Calculated properties

When a (100) film of ScNiSn (about 10 Å thick, with Ge for the outermost Sn) is calculated with BEEF-vdW, the density of states N(E) averaged over approximately EF ± 0.2 eV is 0.607 states/eV per atom.
We ran MACE-MPA-0 (machine-learned potential) on YMnSiN (space group P4/nmm) and found that its single-crystal elastic constant C44 is 88.00 GPa, its Hill-averaged Poisson ratio is 0.287, its polycrystalline longitudinal sound velocity is 6.402 km s⁻¹, its vt (polycrystal) is 3.496 km s⁻¹ and its θD^el is 482.2 K.